First-principles data

According to HSE06 hybrid DFT, the point defect As_Nb in rhombohedral lithium metaniobate (R3c) (remark: the carriers may be the host's own; a charge may not be stable) has a highest thermodynamically stable charge state of 4 e.
According to r2SCAN with HSE06 band edges, the point defect Er_Si in Si (elemental silicon) (remark: this method missed its lab check) has a highest thermodynamically stable charge state of 1 e and a lowest stable charge state of -1 e.
According to DD-RSH-CAM, Mn on C's site in 3C-SiC (F-43m) (remark: a charge may not be stable; a further charge may be stable; this method missed its lab check) has a highest thermodynamically stable charge state of 3 e.
At the r2SCAN+rVV10 with HSE06 band edges level, the point defect Hf_Ge in cristobalite-like germanium(IV) selenide (I-42d) (remark: a further charge may be stable) shows a highest thermodynamically stable charge state of 0.00 e and a lowest stable charge state of -2 e.
According to HSE06 hybrid DFT, Na on W's site in free-standing monolayer 2H-WS2 (remark: a charge is only barely stable) has a q_max (stable charge states) of 1 e and a most negative stable charge state of -2 e.
According to HSE06 hybrid DFT, H on P's site in zinc-blende AlP (F-43m) (remark: a further charge may be stable) has a highest thermodynamically stable charge state of 2 e.
At the HSE06 hybrid DFT level, Al on In's site in bixbyite In2O3 (Ia-3) (on the 8a site with 6 O neighbours at a mean 2.18 Å) (remark: the carriers may be the host's own; a charge may not be stable) shows a highest thermodynamically stable charge state of 2 e.
At the HSE06 hybrid DFT level, the point defect Ag_Cd in zinc blende cadmium monosulfide (remark: a lower state may be missing; a further charge may be stable) shows a highest thermodynamically stable charge state of 0.00 e and a lowest stable charge state of -1 e.
At the r2SCAN+rVV10 with HSE06 band edges level, the point defect Taᵢ in galena (lead monosulfide) (Fm-3m) (remark: a lower state may be missing; a further charge may be stable; this method missed its lab check) shows a highest thermodynamically stable charge state of 5 e and a lowest stable charge state of 0.00 e.
According to DD-RSH-CAM, the point defect Hᵢ in wurtzite beryllium monoxide (P6₃mc) (remark: this method missed its lab check) has a highest thermodynamically stable charge state of 1 e and a lowest stable charge state of -1 e.
At the HSE06 hybrid DFT level, substitutional Cr–Se vacancy complex, with Cr at the Mo site, in freestanding monolayer 2H-MoSe₂ shows a q_max (stable charge states) of 1 e and a most negative stable charge state of -1 e.
At the r2SCAN with HSE06 band edges level, the point defect Ag_Pb in PbZrO₃ (lead(II) zirconate) (Pbam) (at the 4h position with 8 O nearest neighbours, average bond length 2.73 Å) (remark: this method missed its lab check) shows a highest thermodynamically stable charge state of 1 e.
According to DD-RSH-CAM, the point defect Br_O in ZnInGaO₄ (IGZO) (R3m) (3a site, nearest neighbours 1 Ga + 3 Zn, d_avg = 1.98 Å) (remark: a further charge may be stable; this method missed its lab check) has a highest thermodynamically stable charge state of 1 e and a lowest stable charge state of 0.00 e.
According to r2SCAN+rVV10 with HSE06 band edges, Si on Mo's site in 3R-MoS2 (R3m) has a highest thermodynamically stable charge state of 0.00 e and a lowest stable charge state of -2 e.
According to r2SCAN with HSE06 band edges, the point defect Mnᵢ in GaAs (gallium monoarsenide) (remark: a lower state may be missing; a further charge may be stable) has a highest thermodynamically stable charge state of 2 e and a lowest stable charge state of 0.00 e.
At the HSE06 hybrid DFT level, the point defect Zn_Ga in monoclinic gallium sesquioxide (4i Wyckoff site, 4 O neighbours, mean distance 1.85 Å) (remark: a lower state may be missing; a further charge may be stable; not checked against measurements) shows a highest thermodynamically stable charge state of 1 e and a lowest stable charge state of -1 e.
According to DD-RSH-CAM, the point defect N_O in tetragonal perovskite barium metatitanate (2c Wyckoff site, 2 Ti neighbors, mean distance 1.99 Å) (remark: the perfect host is probably unstable at 0 K; a further charge may be stable; this method missed its lab check) has a highest thermodynamically stable charge state of 5 e and a lowest stable charge state of -1 e.
At the r2SCAN with HSE06 band edges level, the point defect Ru_Ti in cubic strontium titanium trioxide (remark: a further charge may be stable) shows a highest thermodynamically stable charge state of 4 e and a lowest stable charge state of -2 e.
At the DD-RSH-CAM level, the point defect Bᵢ in 1T-hafnium(IV) sulfide (remark: a lower state may be missing; the guest may have taken a host atom's site; this method missed its lab check) shows a highest thermodynamically stable charge state of 3 e.
At the r2SCAN with HSE06 band edges level, the point defect Ruᵢ in cubic yttrium sesquioxide (Ia-3) (remark: a lower state may be missing; a charge may not be stable; the carriers may be the host's own; a further charge may be stable) shows a highest thermodynamically stable charge state of 5 e.
At the DD-RSH-CAM level, the point defect Re_Ge in rhombohedral germanium(II) telluride (remark: a charge may not be stable; this method missed its lab check) shows a highest thermodynamically stable charge state of 2 e and a lowest stable charge state of -1 e.
At the r2SCAN with HSE06 band edges level, the point defect Mn_Al in AlAs (aluminium arsenide) (remark: a further charge may be stable; this method missed its lab check) shows a highest thermodynamically stable charge state of 0.00 e and a lowest stable charge state of -1 e.
At the r2SCAN+rVV10 with HSE06 band edges level, Ge on Se's site in monoclinic As2Se3 (P21/c) (on the 4e site with 2 As neighbours at a mean 2.43 Å) shows a highest thermodynamically stable charge state of 2 e and a lowest stable charge state of -2 e.
At the DD-RSH-CAM level, the point defect N_Se in 2H-tungsten(IV) selenide (remark: this method missed its lab check) shows a highest thermodynamically stable charge state of 0.00 e and a lowest stable charge state of -1 e.